Computed values

According to optB86b-vdW, an atomically thin sheet of Sn₃GeSe₈ [P3̄m1, no. 164] (1 layer thick) has an ionization energy of 6.00 eV.
According to PBEsol, the (100) surface of ScTaO4 [I-4m2] (5.9 Å film) has a surface energy of 1.04 J/m².
At the PBE0@PBE level, a neutral P-on-Al antisite (site 4 of 4) in Al4P3Sb [Cm] (32-atom cell) shows a calculated widest gap near the Fermi level of 1.369 eV and a calculated gap between filled and empty levels of 1.369 eV.
According to LDA, InNbSi₂(112̄0) [R3m, no. 160] (6.9 Å slab) has a density of states within about 0.2 eV of the Fermi level of 0.497 states/eV per atom.
According to LDA, CoPd(100) [Pmmn, no. 59] (9.2 Å slab) has a magnetic moment of 1.08 μB per atom.
According to PBEsol, an atomically thin sheet of ZrTiSeS₅ has a lattice constant a of 3.518 Å, a lattice constant b of 4.983 Å, a mean distance to the nearest neighbour of 2.334 Å, a height between the outermost atoms of 6.007 Å and a mean distance from S to its nearest neighbour of 2.284 Å.
According to PET-OMat-S (machine-learned potential), Li₂Sb₂Se₃S [P1, no. 1] has a bulk modulus of 20 GPa.
According to LDA, Li₁₅Si₄ [I4̄3d, no. 220] (remark: doubtful) has a density of states within about 0.4 eV of the Fermi level of 0.245 states/eV per atom.
At the SevenNet-0 (machine-learned potential) level, L12 LaPd₃(111) (9.6 Å slab) shows a surface energy of 0.92 J/m².
According to PBE, a neutral Te-site vacancy (V_{Te}) (next to 3 Ti) in a sheet of TiZrPTe₂ (35-atom supercell, elemental reference states) (remark: doubtful: it includes the strain energy of another functional's geometry) has a formation energy of 1.58 eV.
At the RPBE+D3 level, an atomically thin sheet of In₂SeS [R3m, no. 160] (1 layer thick) (remark: doubtful: it includes the strain energy of another functional's geometry) shows a formation energy of -0.54 eV per atom.
At the vdW-DF2 level, TiIrO₄ [I4̄m2, no. 119] shows a volume of 12.9 Å³ per atom.